r2SCAN+rVV10 run on Hf(NEtMe)4 adsorbed on bare Ti(0001), molecular adsorption, coverage 0.64 nm⁻² (remark: the slab's magnetism is unchecked; the slab's magnetism is probably much exaggerated; at best metastable, as a reacted form is lower in r2SCAN+rVV10; some Bader basins are ill defined) finished: net QTAIM charge of the adsorbate = -1.03 e
rev-vdW-DF2 run on adsorbed CHCCCC on Al/Ru-terminated RuAl(110) finished: minimum bond length from adsorbed-species carbon to surface ruthenium = 1.97 Å, minimum bond length from adsorbed-species carbon to surface aluminum = 2.11 Å, longest C-C bond length in the adsorbate = 1.42 Å, r(C–H) within the adsorbate = 1.09 Å
ωB97X-D3(BJ) run on gas-phase reaction of NbF₅ with CH₃C(O)OH to form Nb(CH₃C(O)O)F₄ by proton transfer and HF elimination finished: change in entropy from reactants to products at 298 K and 1 bar = -25.0 J/(mol K), ΔZPE_rxn = -7.9 kJ/mol
r2SCAN molecular dynamics run on initially bare Si(100), with buckled dimers (p(2×2)), then modified (added HBr: 5.1 per nm²), recoil ejection of H from the surface, kick along the outward normal to the H atom, which has 1 H-Si bond to the surface and lies 1.07 Å below the highest atom, 1.18 nm² cell at 0 K (remark: not checked against measurements) finished: estimated residual outward kinetic energy of H after escape, for a recoil energy of 3.932 eV = 0.07 eV, estimated residual outward kinetic energy of H after escape, for a recoil energy of 4.148 eV = 0.12 eV, estimated residual outward kinetic energy of H after escape, for a recoil energy of 5.316 eV = 1.44 eV
transition-state theory on PBEsol run on isolated Sb adatom at the A-type step (square microfacet) of Hf(0001) (remark: the same calculation in r2SCAN+rVV10 missed its lab check on barriers; the prefactor is assumed, and may be tenfold off) finished: kex,down per path (T = 25 °C) = 1.2e+08 s⁻¹, kex,down per path (T = 100 °C) = 7.9e+08 s⁻¹, kex,down per path (T = 250 °C) = 6.6e+09 s⁻¹, kex,down per path (T = 400 °C) = 2.1e+10 s⁻¹
HSE06 ΔSCF on r2SCAN geometries run on amorphous In-Ga-Zn-O (In:Ga:Zn = 2:1:3), Zn atom (with a share of the trapped electrons; neighbours O at 2.01, 2.01 and 2.12 Å; nearest metal Zn at 2.42 Å; 4.44 Å from the defect) at interstitial H (charge -1; as a hydroxyl; nearest metals Zn at 2.5 Å, Ga at 2.7 Å, Zn at 2.7 Å, In at 2.9 Å and In at 2.9 Å) (remark: not checked against measurements; a learned potential made the glass; it may ionize in a larger cell; metals trap two of the electrons, and in HSE06 such forms are almost never as stable as charge +1; includes a lasting rearrangement of the glass; without the cell's charged background, about 0.2 eV higher per unit of positive charge) finished: zinc 2p core-level binding energy minus its mean value in the film without defects = 0.27 eV
r2SCAN+rVV10 run on α-cristobalite SiO₂(101) slab bearing 4.9 single silanols (≡Si-OH) per square nanometer of surface, band of the symmetric Si-C stretch of CH3 bonded to Si (mixed with the symmetric Si-O stretch of O bonded to two Si; one mode per cell) at the reacting site before the step O-SiMe3* + ZrCp(NMe2)3 → O-Zr(C5H5)(NMe2)2* + SiMe3(NMe2) (earlier: SiMe3(NMe2) binds at O-H and loses NMe2 as HNMe2), cell area 1.6 nm² (remark: such values missed their lab check in r2SCAN+rVV10; less sure, as it couples to atoms that were held) finished: harmonic normal-mode frequency = 600 cm-1, harmonic vibrational frequency upon H-to-D isotopic substitution = 545 cm-1
r2SCAN run on calcium fluoride in Fm-3m, chromium hopping between interstitial positions, path: the lowest for long-range travel, charge +3 (remark: the supercell may bias an open shell's anisotropy; not checked against measurements) finished: energy barrier to migration with the cell volume changed hydrostatically by -1.5% = 2.182 eV, energy barrier to migration with the cell volume changed hydrostatically by +1.5% = 2.079 eV, lowest migration barrier over all orientations under -2% biaxial strain in the (001) plane = 2.182 eV, lowest migration barrier over all orientations under +2% biaxial strain in the (001) plane = 1.993 eV, lowest migration barrier over all orientations with uniaxial stress along [110] giving -1% strain = 2.134 eV, lowest migration barrier over all orientations with uniaxial stress along [110] giving +1% strain = 2.067 eV
HSE06 run on interstitial Cu near the interface of amorphous Al2O3 on amorphous InGaZnO4, 1.2 Å into the amorphous InGaZnO4 from interface 1, bonded to 4 O at charge +3, bonded to 3 O at charge +1 (remark: one site in one model; shallow levels aren't counted) finished: stable charge state q at EF = EV (amorphous InGaZnO₄) = 2 e, equilibrium defect charge in the n-type limit, EF = EC of amorphous InGaZnO₄ = 1 e
HSE06 run on rutile TiO2 in P42/mnm, F on O's site next to F on O's site, charge +1, spin 1/2, about C1 symmetry, nucleus: Ti with 6 O at 2.01 to 2.04 Å, with the most spin (remark: hardly checked against measurements for such a metal; this charge is never the stable one; much of the isotropic part may be the PAW potential's error; the orbital term is left out, and may be large) finished: ⁴⁷Ti Fermi contact term a_iso = 29.6 MHz
rev-vdW-DF2 run on AlCl₃ on Al/Co-terminated CoAl(110) with 3.3 preadsorbed PF₃ per nm², surface cell area 0.91 nm² finished: minimum bond length from adsorbed-species aluminum to surface cobalt = 2.28 Å, shortest bond from adsorbate Al to surface Al = 2.98 Å, minimum bond length from adsorbed-species chlorine to surface cobalt = 2.38 Å, minimum bond length from adsorbed-species chlorine to surface aluminum = 2.69 Å, longest Al–Cl bond in the adsorbed species = 2.53 Å
PBEsol on r2SCAN geometries run on pentatitanium trisilicide in P6₃/mcm, vacancy-mediated migration of gallium, substitutional on the Ti site, paired with V_Ti (remark: not checked against measurements) finished: solute–vacancy binding energy (positive = attractive) = 0.26 eV
ωB97X-D3(BJ) run on gaseous AlMe2(iPr-amd)⁺, doublet, cation of: (N,N'-diisopropylacetamidinato)dimethylaluminium finished: net atomic charge of aluminum in the Hirshfeld scheme = 0.52 e, net Hirshfeld charge of each methyl (CH3) ligand = -0.16 e, stockholder (Hirshfeld) charge of the N,N'-diisopropylacetamidinato ligand = 0.80 e, Hirshfeld spin density on Al = 0.02, spin population (Hirshfeld) of each Me ligand = 0, Hirshfeld spin population on the N,N'-diisopropylacetamidinato ligand = 0.98
ωB97M-V without VV10//ωB97X-D3(BJ) run on gaseous MgCp(NEt2), name: (cyclopentadienyl)(diethylamido)magnesium finished: dipole moment = 0.50 D
r2SCAN molecular dynamics run on WSe2, recoiling W atom, 2H polytype, bonded to 6 Se, 150-atom cell at 0 K, at r2SCAN+rVV10's lattice, kicked along [1 -0.71 -0.29 -0.73], 24° from pointing at a bonded neighbour, on a line that passes 1.0 Å from the Se atom 2.3 Å ahead finished: max. PKA displacement (E_PKA = 29.7 eV) = 4.13 Å, max. PKA displacement (E_PKA = 32.6 eV) = 4.26 Å, max. PKA displacement (E_PKA = 35.7 eV) = 4.40 Å
r2SCAN+rVV10 run on non-crystalline WO₃, one He atom, static, min.-energy site, 1 cell, d(center–nearest atom) = 3.51 Å in pristine glass, min. contact d(He···O) = 3.50 Å (remark: a learned potential made the glass; its cells are open ones, with large voids) finished: helium partial charge from Bader analysis = 0.00 e, maximum displacement d_max of any glass atom = 0.04 Å, glass deformation energy E_def = 0.00 eV
PBEsol ΔSCF on r2SCAN geometries run on w-aluminum nitride, Ga(Al)-Ge(Al) associate, charge +1, atom: N with 1 Ge at 1.88 Å, 2 Al at 1.91 Å and 1 Ga at 1.98 Å, 1.9 Å from the defect (remark: such values missed their lab check) finished: N 1s BE shift vs. pristine crystal = 1.21 eV
PBEsol run on substitutionally Pb-doped Σ9 (221)[1-10] symmetric tilt boundary in fcc Cu, GB coverage of one Pb atom per 0.39 nm², uniaxial strain along the GB normal at 0 K with no lateral strain, 80-site bicrystal supercell, shortest dimension 5.1 Å, 12 Å between GBs, zero strain at the solute-free bicrystal length, positive in tension finished: normal stress at 18% strain = 14.8 GPa, normal stress at 18.75% strain = 13.5 GPa, normal stress at 19.5% strain = 13.6 GPa
rev-vdW-DF2 run on Ti(N(CH3)2)3Cp adsorbed on Si-terminated C54-TiSi2(111) precovered with 13.2 H per nm², surface cell area 1.82 nm² (remark: this method missed its lab check on clean surfaces; the search may have missed a lower arrangement of the layer; may include a further rebuilding of the surface) finished: ΔEf (reference: Ti(N(CH₃)₂)3Cp gas) = -0.72 eV
RPBE//r2SCAN+rVV10 run on bare monoclinic ZrO₂(001) slab, etch step *ZrF3 + HF(g) → *ZrF3-F + H (on 1 F) (HF splitting its H-F bond; once the site has reacted with 3 HF), 1.07 nm² surface cell (remark: not checked against measurements; other bonds change too; the product isn't quite the equation's; the surface is metastable, as it has a lower form) finished: activation energy of the reverse reaction = 0.43 eV
PBE0-D3(BJ) on r2SCAN+rVV10 geometries run on non-crystalline GeO₂, reaction Ge-O + CH3OH → Ge-OCH3 + H-O of one molecule with one Ge-O bond, one site chosen for a low-lying TS, d(Ge–O) = 1.75 Å, ∠Ge–O–Ge = 113°, 4 O on the attacked Ge, 2 Ge on the leaving O (remark: the same calculation in r2SCAN+rVV10 missed its lab check on reaction energies; a learned potential made the glass; the attacked bond doesn't fully break) finished: overall reaction energy from the free gas molecule and guest-free glass to the product (negative if downhill) = -0.50 eV
r2SCAN+rVV10 run on bare Ta(110), reaction AlMe2* → AlMe* + Me* (further dissociation; following AlMe3 → AlMe2* + Me*; the grafted Al is bonded to four Ta of the surface), 1.23 nm² cell (remark: the initial surface has a lower form) finished: zero-point energy correction to the reaction energy = -0.02 eV
r2SCAN+rVV10 run on Ni(111) with 1.2 Br per nm² on its terrace, etch step *Ni + *Br → NiBr(g) (the Ni is an adatom, and takes Br from the terrace), 0.83 nm² cell finished: zero-point correction to the activation barrier = -0.01 eV
r2SCAN on HSE06 geometries run on cubic boron nitride, C(B)-v(B) associate, charge 0, spin 1, about Cs symmetry, nucleus: B with 4 N at 1.52 to 1.59 Å, 3.05 Å from the atom with the most spin, mean of 2 alike finished: CQ(¹¹B) = -0.45 MHz, net unpaired spin inside the atomic Voronoi polyhedron = -0.005 electrons
HSE06 run on O vacancy with added 2 F near the interface of SiO2 on the polar faces of 4H-SiC, 2.6 Å deep in amorphous SiO₂ measured from interface 1, SiO₂ on the (0001) Si face of 4H-SiC (remark: one site in one model; not checked against measurements) finished: energy of the passivation reaction with atoms taken from or returned to F₂ molecules, for a Fermi level in the middle of the 4H-SiC band gap (negative when exothermic) = -8.53 eV, passivation reaction energy (negative if exothermic) from 2 HF, releasing H2 (Fermi level at mid-gap of 4H-SiC) = -2.72 eV
r2SCAN+rVV10 run on pristine Rh(111) slab, band of the C-H stretch of CH3 bonded to C (mixed with the C-H stretch of CH2 bonded to C and two Rh; the higher in wavenumber of 2 such; one mode per cell) at the reacting site before the step Et* + H* → C2H6 (earlier: C2H6 dissociates at a bond to H), cell area 1.0 nm² (remark: such values missed their lab check in r2SCAN+rVV10) finished: harmonic normal-mode frequency = 3000 cm-1, fundamental frequency in the Morse oscillator model = 2869 cm-1, harmonic vibrational frequency upon H-to-D isotopic substitution = 2190 cm-1
HSE06 on r2SCAN geometries run on amorphous In-Zn oxide (In:Zn = 1:1), O atom (of a hydroxyl; neighbours In at 2.11 Å (which has 5 O), In at 2.28 Å (5 O), In at 2.36 Å (5 O); H at 1.009 Å; 1.01 Å from the defect) at an O vacancy holding two H (charge +2; as one H on metal and a hydroxyl; the missing O was bonded to 3 In; nearest metals In at 1.9 Å, In at 2.3 Å, In at 2.7 Å, Zn at 3.3 Å and Zn at 3.4 Å) (remark: such values missed their lab check; a learned potential made the glass; includes a lasting rearrangement of the glass; the sign means little, as η is near 1) finished: ¹⁷O quadrupolar coupling constant C_Q = 4.27 MHz, electric field gradient asymmetry parameter = 0.79
r2SCAN run on amorphous In-Ga oxide (In:Ga = 3:1), In atom (neighbours O at 2.03, 2.09, 2.13 and 2.24 Å; nearest metal In at 2.90 Å; 2.02 Å from the defect) at an O vacancy with one H 3.4 Å away (charge 0; as H on metal; the missing O was bonded to 2 In and 1 Ga; the metals nearest to the vacant site are In at 2.0 Å, In at 2.1 Å, In at 3.4 Å, In at 3.5 Å and In at 3.7 Å) (remark: a learned potential made the glass; this form is never the stable one in HSE06) finished: s-orbital spin population in the atom's PAW sphere = 0.048 electrons, p contribution to the atom's net spin in its projector augmented-wave (PAW) sphere = 0.052 electrons, nd↑ − nd↓ in the atom's PAW sphere = 0.014 electrons
r2SCAN+rVV10 run on clean Sc₂O₃(111) slab with the bixbyite structure, ligand transfer O* + Hacac → O-H* + acac*, which hands acac to a top Sc atom (originally bonded to 5 O), 1.67 nm² surface cell finished: q_Bader(Sc, reacting atom) at the TS = 2.08 e, q_Bader(H, reacting atom) at the TS = 0.65 e
HISS run on a regular Al-O bond near the interface of amorphous Al2O3 on amorphous SiO2, 0.6 Å into the amorphous Al2O3 from interface 1, total charge 0, reaction: among the atoms of Al-O + HF, a step that breaks Al-O, Al-O, Al-F and O-H and forms Al-F, Al-F, O-H and O-H (remark: one path at one site in one model; not checked against measurements) finished: energy of the final state relative to the initial state = 0.35 eV
r2SCAN+rVV10 run on pristine Ir(111) slab, band of the bend of SiH bonded to Cl and two Ir (the higher in wavenumber of 2 such; one mode per cell) at the reacting site before the step SiH2Cl* → SiH2* + Cl* (earlier: SiH2Cl2 dissociates at its bond to Cl), cell area 1.0 nm² (remark: such values missed their lab check in r2SCAN+rVV10; one H had left the Si atom beforehand, which the equation doesn't show) finished: harmonic normal-mode frequency = 761 cm-1, harmonic vibrational frequency upon H-to-D isotopic substitution = 554 cm-1
rev-vdW-DF2//r2SCAN+rVV10 run on GaN(10-10) with 4.1 × 10¹⁴ OH cm⁻² replaced by Br, starting from one OH per top Ga and one H per top N, reaction OH(surface) + 1/2 Br2(g) → Br(surface) + 1/2 O2(g) + 1/2 H2(g), 0.99 nm² surface cell (remark: not checked against measurements) finished: integral reaction energy at this coverage, averaged from zero coverage = 1.47 eV